Simulation summary

[r2SCAN] underdense amorphous InGaZnO₄ of density 4.75 g/cm³, O atom (bonded to 2 In and 1 Ga; 3.16 Å from the defect) at an O vacancy (charge +2; the missing O was bonded to 2 In and 1 Zn; nearest metals In at 2.5 Å, Zn at 2.6 Å, In at 2.7 Å, Ga at 3.3 Å and Ga at 3.6 Å) (remark: not checked against measurements; a learned potential made the glass; the structure isn't a minimum in HSE06; includes a lasting rearrangement of the glass; without the cell's charged background, about 0.2 eV higher per unit of positive charge; with the core hole its sign may differ): ΔEB(O 1s, initial state) with respect to the pristine-film O average = 0.01 eV, change in the atom's initial-state O 1s binding energy on introducing the defect = 0.19 eV
[r2SCAN] amorphous In-Ga-Zn-O (In:Ga:Zn = 4:2:3), O atom (bonded to 2 In, 1 Ga and 1 Zn; 2.50 Å from the defect) at an O vacancy holding one H (charge -1; as H on metal; the missing O was bonded to 3 In and 1 Zn; nearest metals In at 2.2 Å, In at 2.2 Å, Zn at 2.3 Å, In at 2.3 Å and Ga at 3.2 Å) (remark: not checked against measurements; a learned potential made the glass; it may ionize in a larger cell; metals trap two of the electrons, and in HSE06 such forms are almost never as stable as charge +1; without the cell's charged background, about 0.2 eV higher per unit of positive charge; with the core hole its sign may differ): ΔEB(O 1s, initial state) with respect to the pristine-film O average = 0.14 eV, change in the atom's initial-state O 1s binding energy on introducing the defect = 0.56 eV
[r2SCAN] amorphous In-Ga-Zn-O (In:Ga:Zn = 3:2:1), O atom (of a hydroxyl; neighbours Ga at 1.92 Å (which has 5 O), In at 2.26 Å (6 O), In at 2.54 Å (6 O); H at 1.028 Å; 1.03 Å from the defect) at interstitial H (charge -1; as a hydroxyl; nearest metals Ga at 2.3 Å, Zn at 2.5 Å, Ga at 2.6 Å, In at 2.8 Å and In at 2.8 Å) (remark: not checked against measurements; a learned potential made the glass; metals trap two of the electrons, and in HSE06 such forms are almost never as stable as charge +1; includes a lasting rearrangement of the glass; without the cell's charged background, about 0.2 eV higher per unit of positive charge; with the core hole its sign may differ): ΔEB(O 1s, initial state) with respect to the pristine-film O average = 0.79 eV, change in the atom's initial-state O 1s binding energy on introducing the defect = 0.39 eV
[r2SCAN] amorphous indium gallium oxide with an atomic In:Ga ratio of 1:1, O atom (bonded to 1 In and 3 Ga; 3.56 Å from the defect) at interstitial H (charge +1; as a hydroxyl; nearest metals Ga at 2.4 Å, In at 2.7 Å, Ga at 3.0 Å, Ga at 3.0 Å and In at 3.1 Å) (remark: not checked against measurements; a learned potential made the glass; without the cell's charged background, about 0.2 eV higher per unit of positive charge; with the core hole its sign may differ): ΔEB(O 1s, initial state) with respect to the pristine-film O average = 0.15 eV, change in the atom's initial-state O 1s binding energy on introducing the defect = -0.13 eV
[r2SCAN] amorphous gallium zinc oxide with an atomic Ga:Zn ratio of 1:1, O atom (bonded to 1 Ga and 3 Zn; 3.53 Å from the defect) at interstitial H (charge -1; as a hydroxyl; nearest metals Ga at 2.4 Å, Zn at 2.4 Å, Zn at 2.7 Å, Zn at 3.1 Å and Zn at 3.2 Å) (remark: not checked against measurements; a learned potential made the glass; metals trap two of the electrons, and in HSE06 such forms are almost never as stable as charge +1; includes a lasting rearrangement of the glass; without the cell's charged background, about 0.2 eV higher per unit of positive charge; with the core hole its sign may differ): ΔEB(O 1s, initial state) with respect to the pristine-film O average = -0.49 eV, change in the atom's initial-state O 1s binding energy on introducing the defect = -0.12 eV
[PBEsol on HSE06 geometries] SiO₂ on strained Si₀.₅Ge₀.₅(001) lattice-matched in plane to Si, model's only O atom bonded to one H and one Si in the amorphous SiO2 in a stack (remark: atoms' shifts narrowly missed their lab check; one small model of the interface; the alloy is an ordered stand-in): initial-state O 1s binding energy minus the mean value inside amorphous SiO₂ = -0.59 eV
[r2SCAN] amorphous In-Ga-Zn-O (In:Ga:Zn = 1:2:1), O atom (bonded to 1 Ga and 3 Zn; 2.89 Å from the defect) at an O vacancy holding one H (charge +1; as H on metal; the missing O was bonded to 1 In, 1 Ga and 1 Zn; nearest metals Ga at 1.7 Å, Zn at 1.9 Å, In at 2.9 Å, Zn at 3.5 Å and Ga at 3.5 Å) (remark: not checked against measurements; a learned potential made the glass; includes a lasting rearrangement of the glass; without the cell's charged background, about 0.2 eV higher per unit of positive charge; with the core hole its sign may differ): ΔEB(O 1s, initial state) with respect to the pristine-film O average = 0.69 eV, change in the atom's initial-state O 1s binding energy on introducing the defect = 0.23 eV
[r2SCAN] amorphous In-Ga-Zn oxide (In:Ga:Zn = 1:3:2), O atom (bonded to 1 In and 3 Zn; 3.31 Å from the defect) at an O vacancy (charge 0; the missing O was bonded to 2 In, 1 Ga and 1 Zn; nearest metals In at 1.4 Å, Ga at 1.6 Å, In at 2.5 Å, Zn at 2.6 Å and Ga at 3.7 Å) (remark: not checked against measurements; a learned potential made the glass; with the core hole its sign may differ): ΔEB(O 1s, initial state) with respect to the pristine-film O average = -0.41 eV, change in the atom's initial-state O 1s binding energy on introducing the defect = 0.09 eV